First-principles data

one-shot HSE06 on r2SCAN+rVV10 orbitals and geometries predicts that a free-standing (100) film of 6 cation layers cut from monoclinic (P21/c) HfO2 (with 2 H2O taken up on each face per 27 Å² cell) (remark: not checked against measurements; sensitive to the arrangement of H) has a shift in bulk-based ionization potential from the bare-slab value (averaged over both surfaces) of -0.77 eV.
one-shot HSE06 on r2SCAN+rVV10 orbitals and geometries predicts that a free-standing ZrO2 slab (parent phase: monoclinic P21/c, orientation: (-111), cation layers: 5) (44 Å² surface cell, 4 HF added to each of the top and bottom faces) (remark: not checked against measurements; sensitive to the arrangement of H) has a shift in bulk-based ionization potential from the bare-slab value (averaged over both surfaces) of -0.42 eV.